{"formula": "triclinic C₁₈H₁₀CrO₅", "sg": "#2", "xc": "r²SCAN+rVV10", "ΔE_f [eV atom⁻¹]": -0.23}
{"formula": "orthorhombic Sc₂FeC₂", "sg": "#62", "xc": "DFT-r2SCAN", "average QTAIM atomic volume of Sc [Å³]": 10.5, "average QTAIM atomic volume of Fe [Å³]": 14.8, "average QTAIM atomic volume of C [Å³]": 14.4}
{"formula": "cubic MnFeSi₂", "sg": "#225", "xc": "DFT-r2SCAN", "logarithmic derivative of the magnetic moment with respect to volume": 2.74, "bulk modulus −V(∂P/∂V) [GPa]": 261}
{"formula": "ScNbRu2", "sg": "Pmma", "xc": "DFT-r2SCAN", "Sc 3d partial density of states at the Fermi level per eV per Sc atom": 0.14, "Nb 4d partial density of states at the Fermi level per eV per Nb atom": 0.38, "Ru 4d partial density of states at the Fermi level per eV per Ru atom": 0.20}
{"formula": "monoclinic AgMgZnF₆", "sg": "#15", "xc": "DFT-r2SCAN", "electron density-of-states effective mass [mₑ]": 12, "CB effective density of states at 300 K [cm⁻³]": 1.1e+21, "CB1–CB2 separation within the CBM spin channel [eV]": 0.00, "hole effective mass m_h* [mₑ]": 4.0, "m*_DOS,h [mₑ]": 3.7, "N_v at 300 K [cm⁻³]": 1.8e+20}
{"formula": "monoclinic Cs₂CdPH", "sg": "#11", "xc": "r²SCAN+rVV10", "Cd–H nearest-neighbor distance [Å]": 1.88, "Cd–P nearest-neighbor distance [Å]": 2.52, "Cs–H nearest-neighbor distance [Å]": 3.05}
{"formula": "antipovite (Cu₅O₂(PO₄)₂)", "xc": "DFT-r2SCAN", "shear modulus μ [GPa]": 41.5, "E-modulus [GPa]": 105, "Poisson's ratio (μ)": 0.27, "mass density [g/cm³]": 4.63, "bulk modulus −V(∂P/∂V) [GPa]": 56.6, "elastic anisotropy index Aᵁ": 3.3}
{"formula": "Cu2HgI2Cl2", "sg": "P2", "xc": "r²SCAN+rVV10 shifted to the HSE06 gap", "long-wavelength index of refraction": 2.36, "high-frequency dielectric constant": 5.59, "n at 589 nm": 2.66, "Δn (long-wavelength limit)": 0.509, "Δn at 589 nm": 0.929, "direct absorption onset at α = 1 μm⁻¹ [eV]": 1.54}